compound  symmetry  case  theory  result  experiment
Cs4PtI2  Imma  -  PBE  ΔH_f -0.88 eV atom⁻¹  -
SrUF6  P42/m  -  r²SCAN+rVV10  modulus of elasticity in shear 20 GPa; modulus of elasticity 53 GPa  -
ordered In0.5Al0.5P  I-42d, #122  -  HSE06 with spin-orbit coupling  ΔE_g (smallest vertical gap minus band gap, HSE06 with SOC) 0.00 eV; spin–orbit lowering of the HSE06 gap E_g 0.02 eV  -
BaPd2Pb2  I4/mmm, #139  -  r²SCAN  ΔH_f -0.57 eV atom⁻¹  -
spinel CoFe2O4  Fd-3m, #227  -  HSE06  calculated smallest valence-to-conduction band separation at the same k-point 2.45 eV; ρ 5.20 g/cm³  density 5.3 g/cm³ (spinel)
K3NiO2  I4/mmm  -  r²SCAN  calculated smallest valence-to-conduction band separation at the same k-point 0.84 eV  -
MgTi2O4  I41/a, #88  -  r²SCAN+U  calculated smallest valence-to-conduction band separation at the same k-point 0.98 eV  -
K2Ni3Te4  Fmmm, #69  -  HSE06  calculated band-gap energy 1.01 eV  -
(SO2)(SF3)(SO3F)  P1  -  r²SCAN+D4  magnetic moment per atom 0.00 μB per atom  -
U2Ru2Sn  P4/mbm, #127  -  r²SCAN  ρ 13.10 g/cm³; E_coh per atom 5.72 eV atom⁻¹; total DOS at the Fermi energy 0.97 per eV per atom  -
K3Nb3Si2O13  P31c, #159  -  r²SCAN+rVV10  ΔH_f -2.91 eV atom⁻¹  -
LaGe2  Fd-3m, #227  -  PBE  ΔH_f -0.47 eV atom⁻¹  -
Cs3BiBr6  I4/m  -  a fit to the RPA's screening (on r²SCAN's bands)  inverse screening length μ 1.11 Å⁻¹  -
NH4I7  R3m  no spin  r²SCAN  ρ 3.45 g/cm³; E_coh per atom 2.15 eV atom⁻¹  -
BaFeSiO4  Cc, #9  -  r²SCAN+U  max. atomic moment 3.28 μ_B; saturation magnetic polarisation J_s 0.00 T; min(E_non-FM) − E_FM -1 meV per magnetic atom  -
Sc2Te3  R-3m, #166  -  r²SCAN+rVV10  ρ 5.24 g/cm³; E_coh per atom 4.57 eV atom⁻¹  Sc2Te3 (hexagonal): density 5.29 g/cm³ (298 K); Sc2Te3 (phase not stated): cohesive energy 4.38 eV per atom (heats of formation)
Rb2Pb(CO3)2  R-3m, #166  -  r²SCAN  bulk modulus B 44 GPa  -
Tl2Al4Te9  C2/m, #12  -  r²SCAN+rVV10  volume per atom 31.7 Å³/atom  -
Cs2PtTe2  Immm, #71  -  PBE  ρ 5.99 g/cm³; energy relative to competing phases -32 meV per atom; E_coh per atom 3.19 eV atom⁻¹  -
ordered Cd0.5Zn0.5Cl2  P2/m, #10  -  HSE06+D3  ΔH_f -1.31 eV atom⁻¹  -
Cs3Cu2O3  I4/mmm, #139  -  r²SCAN  volume per atom 25.4 Å³/atom  -
Ac3HfAs5  P63/mcm, #193  -  r²SCAN  calculated band-gap energy 0.00 eV  -
Zn2P2S6  C2/m  -  PBEsol  ρ 3.19 g/cm³  density 3.207 g/cm³ (monoclinic, calculated from X-ray cell)
Be3B2O3N2  Pmn21  -  PBE  modulus of elasticity in shear 217 GPa; modulus of elasticity 510 GPa  -